DFT results

r²SCAN+rVV10+SOC run on Ag₂CuIn₄ in C2/m, #12, (001) facet, 16.2-Å-thick slab finished: electron work function = 4.18 eV
HSE06 hybrid DFT run on LiScTl₂F₆ in Fm3̄m, #225 finished: lattice parameter a = 8.440 angstrom
r2SCAN meta-GGA run on RaBr4 in P-1 finished: ΔEf = -1.63 eV atom⁻¹
r²SCAN+SOC run on Heusler ScPd₂In, (110) facet, 9.2-Å-thick slab (remark: doubtful: it includes the strain energy of another functional's geometry) finished: E_surf = 1.23 J m⁻²